Simulation summary

HfSi3C4 in R3m; optB88-vdW (remark: doubtful: it includes the strain energy of another functional's geometry); formation enthalpy: -0.2 eV per atom
Cu2B2STe2Se in C2; revTPSS (remark: doubtful: it includes the strain energy of another functional's geometry); formation enthalpy: 0.1 eV per atom
Ba2LiCu in P4/mmm; GGA-PBEsol; formation enthalpy: 0.1 eV per atom
LiGaSTe in Cc; DFT-LDA (remark: doubtful: it includes the strain energy of another functional's geometry); formation enthalpy: -0.8 eV per atom
lithium hydroselenide in Ama2; optPBE-vdW; formation enthalpy: -0.7 eV per atom
HfWN in P31m; r2SCAN+rVV10; formation enthalpy: -0.9 eV per atom
TaVIn in Imma; r2SCAN+SOC; formation enthalpy: 0.2 eV per atom
LiCo2Si in Fm-3m; WC; formation enthalpy: -0.4 eV per atom